Q: What does r²SCAN on HSE06 geometries give for a Si_Ga-O_As pair in cubic GaAs (charge -1, spin 1/2, about Cs symmetry, nucleus: As with 4 Ga at 2.43 to 2.53 Å, 2.53 Å from the atom with the most spin, mean of 2 alike) (remark: this charge is never the stable one)?
A: The ⁷⁵As nuclear quadrupole coupling constant is -38.4 MHz and the Voronoi spin population of the atom is 0.039 electrons.